Calculations on Cu2Be3O5 (space group I-4m2) with r2SCAN+U yield a highest magnetic moment on any atom of 0.65 μB, a spontaneous magnetization of 0.00 T and an energy gain of the FM state over the most stable alternative spin configuration of -6 meV per magnetic atom. With r2SCAN, we obtain for K2NiF4-type Ca2SiO4 an enthalpy of formation of -3.17 eV atom⁻¹. Experimentally, Ca2SiO4 (orthorhombic) has a formation enthalpy of -2318 kJ/mol.